- TS1 structure on the aqueous-phase pathway for Sc–N scission of ScCl₂(H₂O)-NHSc(OH)₂(H₂O) (a molecular model of ScN) by the HF₂⁻ anion, 3 further explicit waters, etchant at 1 mol/L, a path on which the metal first binds the new group; at this point: Sc-F forms: ωB97M-V/SMD//B3LYP-D4 Sc-N Wiberg bond order (bond to the leaving group) 0.45, intrinsic atomic orbital charge on the central Sc 1.19 e, intrinsic atomic orbital charge on the leaving N -1.01 e, Sc-F Wiberg bond order (forming bond) 0.13
- the first transition state in the aqueous cleavage of the Sc-N bond of ScF2(H2O)-NHSc(OH)2(H2O) (a cluster model of ScN) by H2O2 (keeping its O-O bond), 3 further explicit waters, etchant at 1 mol/L, a path on which the metal first binds the new group; at this point: Sc-O forms and H transfer: ωB97M-V/SMD//B3LYP-D4 Sc-N Wiberg bond order (bond to the leaving group) 0.52, intrinsic atomic orbital charge on the central Sc 1.48 e, intrinsic atomic orbital charge on the leaving N -1.00 e, Sc-O Wiberg bond order (forming bond) 0.07